The Ga-O pair (Ga on Si's site and O off-centre on a vacant Ni site) in NiSi (Pnma) (MnP type structure, 96-site supercell, 3.63 Å apart, on lattice sites 4.09 Å apart, sharing no host neighbours, O beside 3 Si) was studied in r2SCAN meta-GGA, where its change in the relaxation volume on pairing equals -0.2 Å³, its largest displacement of a host atom equals 0.30 Å, its Bader charge of Ga equals 0.44 e, its shortest Ga-Ni distance equals 2.36 Å, its displacement of Ga off the lattice site equals 0.05 Å and its Bader charge of O equals -1.74 e.
Within HSE06 hybrid DFT, Cd_Al in corundum (Al2O3) (charge 0, spin 1/2, about C1 symmetry, nucleus: O with 3 Al at 1.83 to 1.97 Å and 1 Cd at 2.03 Å, 4.11 Å from the atom with the most spin) is found to have an isotropic ¹⁷O hyperfine coupling a of -28.9 MHz, an axial ¹⁷O hyperfine coupling b (A∥ = a + 2b) of -38.3 MHz, a quadrupole coupling eQVzz/h of ¹⁷O of -4.46 MHz, a field-gradient asymmetry η of 0.62, a net spin on the atom (in its Voronoi cell) of 0.221 electrons and a net s spin on the atom (in its PAW sphere) of 0.005 electrons.
Within r2SCAN on r2SCAN+rVV10 geometries, an N atom (in H3N2; bonded to 2 H and N, and to In of the surface) of the adsorbed product of the step N2H4 → NHNH2* + H* (N2H4 dissociates at a bond to H) on bare InP(110) (coverage 0.68 per nm²) (remark: the product may have lower forms) is found to have a Bader charge of N (ground state) of -0.88 e, a Bader charge of N (with the core hole, counting its charge) of -1.02 e and an adsorbate's gain of Bader electrons with the core hole (which overstates the charge transfer) of 0.39.
Within HSE06 hybrid DFT, interstitial oxygen in amorphous indium zinc oxide (In:Zn = 1:5) (site stable as a peroxide at charge 0, O coordinated by In (2.16 Å) and In (2.21 Å), its partner O by Zn (1.97 Å) and Zn (2.00 Å)) (remark: a learned potential made the glass; not checked against measurements, and a related check on crystals missed; one site in one model; includes a lasting rearrangement of the glass) is found to have a transition level above valence band (0/-2) of 1.07 eV.
Pca2₁ Hf0.5Zr0.5O2 with an uncompensated oxygen-vacancy concentration of 1.56% of the O sublattice ((001) growth plane, 0% biaxial strain, disorder represented by a single quasi-random Hf16Zr16O63 supercell) was studied in r2SCAN+rVV10, where its mean Bader charge of Zr equals 2.62 e.
MoCl5 adsorbed on hydroxylated wurtzite ZnO(0001), with 5.6 bridging OH per nm² (coverage 0.92 per nm², reacted: split into MoCl4 (on O and Zn) and Cl (on Zn), 1 Mo-Cl bond opened) was studied in HSE06-D3//r2SCAN+rVV10 (remark: not checked against measurements; the slab has an unscreened polarization field; other products may be lower), where its reactive adsorption energy from the gas (negative if exothermic) equals -5.77 eV.
interstitial O in amorphous Ga-Zn oxide (Ga:Zn = 1:2) (at a site where it rests at charge 0 as a peroxide ion, with O bonded to Zn at 1.97 Å, Ga at 2.21 Å, Zn at 2.24 Å, and O bonded to Zn at 1.93 Å, Zn at 2.00 Å) was studied in DD-PBE0 (remark: a learned potential made the glass; not checked against measurements, and a related check on crystals missed; a single hole may be bound too weakly; one site in one model; includes a lasting rearrangement of the glass; a lower form of another sort isn't counted), where its effective correlation energy U equals -1.53 eV.
Within r2SCAN with a full core hole, an O atom (neighbours Zn at 1.99 Å (which has 4 O), In at 2.09 Å (5 O), In at 2.14 Å (5 O), In at 2.21 Å (6 O)) in amorphous In-Zn oxide (In:Zn = 2:1) (defect-free, quenched sample 6, 1 eV broadening, energy scale calibrated to ZnO's measured peak) (remark: not checked against measurements; a learned potential made the glass) is found to have a peak cross-section of the O K-edge absorption (1st of 3 peaks) of 0.78 Mb, a peak cross-section of the O K-edge absorption (2nd of 3 peaks) of 0.93 Mb and a peak cross-section of the O K-edge absorption (3rd of 3 peaks) of 0.90 Mb.